Crystal  System  Functional  Remark  Result
rearranged F-containing amorphous HfO2 after replacement of 0.8 O/nm² with 2 F each  reaction O(surface) + 2 HF(g) → 2 F(surface) + H2O(g), A = 1.20 nm² per surface cell  RPA@PBEsol//r2SCAN+rVV10  not checked against measurements; one patch of a glass that a learned potential made  mean reaction energy (from zero up to this coverage) -1.36 eV
Si(111):Cl with one Cl on every top-layer Si atom, plus 3.5 adsorbed Cl per nm²  reaction Cl(g) → Cl(surface), A = 1.15 nm² per surface cell  HSE06//r2SCAN+rVV10  r2SCAN+rVV10 missed its lab check on metals; a rebuilt layer, which a real surface needn't reach  mean reaction energy (from zero up to this coverage) -1.87 eV
Ir(111), with a quarter layer of O in fcc hollows (2×2), after adsorbing 15.7 Cl per nm²  reaction HCl(g) → Cl(surface) + 1/2 H2(g), A = 1.02 nm² per surface cell  RPBE//r2SCAN+rVV10  r2SCAN+rVV10 missed its lab check; a rebuilt layer, which a real surface needn't reach  mean reaction energy (from zero up to this coverage) 0.56 eV
otherwise bare (10-10) surface of β-Si3N4 with 13.6 Cl adatoms per nm²  reaction Cl(g) → Cl(surface), A = 1.32 nm² per surface cell  RPBE//r2SCAN+rVV10  not checked against measurements; a rebuilt layer, which a real surface needn't reach  mean reaction energy (from zero up to this coverage) -1.89 eV
clean NiAl(110) surface after uptake of 26.0 F atoms/nm²  reaction HF(g) → F(surface) + 1/2 H2(g), A = 0.92 nm² per surface cell  rev-vdW-DF2//r2SCAN+rVV10  r2SCAN+rVV10 missed its lab check; a rebuilt layer, which a real surface needn't reach  mean reaction energy (from zero up to this coverage) -1.53 eV
clean GaAs(110) surface after uptake of 17.7 Cl atoms/nm²  reaction 1/2 Cl2(g) → Cl(surface), A = 1.35 nm² per surface cell  rev-vdW-DF2//r2SCAN+rVV10  r2SCAN+rVV10 missed its lab check on metals; a rebuilt layer, which a real surface needn't reach  mean reaction energy (from zero up to this coverage) -1.39 eV; mean reaction energy (from 13.3 per nm² up to this coverage) -1.16 eV
Cl-covered Al(110) at a coverage of 13.3 Cl atoms/nm², starting from the clean surface  reaction 1/2 Cl2(g) → Cl(surface), A = 0.90 nm² per surface cell  r2SCAN+rVV10  this method missed its lab check; a rebuilt layer, which a real surface needn't reach  mean reaction energy (from zero up to this coverage) -2.41 eV; mean reaction energy (from 8.9 per nm² up to this coverage) -2.28 eV
AlN(10-10), with one OH on each top Al and one H on each top N, after replacing 2.2 OH per nm² by Cl  reaction OH(surface) + HCl(g) → Cl(surface) + H2O(g), A = 0.93 nm² per surface cell  HSE06//r2SCAN+rVV10  not checked against measurements; the starting surface has a lower form  mean reaction energy (from zero up to this coverage) -0.15 eV; mean reaction energy (from 1.1 per nm² up to this coverage) -0.13 eV